Calculated properties

vapor-phase conversion of CoH(PF3)3 into CoH(C2H5)I(PF3)3 via CH3CH2I oxidative addition / PW6B95-D3(BJ)//ωB97X-D3(BJ) (remark: the same calculation in ωB97M-V missed its lab check on transition metals' reaction enthalpies; a species has a lower, rearranged form; the path may end in a higher isomer of the product; a species is a high-lying singlet, not what would really form) / reaction enthalpy ΔHr (298 K) -112.6 kJ/mol
vapor-phase conversion of Pt(CH3)2(CO) into PtH(CH3)2I(CO) via HI oxidative addition / PBE0-D3(BJ)//ωB97X-D3(BJ) (remark: the same calculation in ωB97M-V missed its lab check on transition metals' reaction enthalpies; a species has a lower, rearranged form) / reaction enthalpy ΔHr (298 K) -80.9 kJ/mol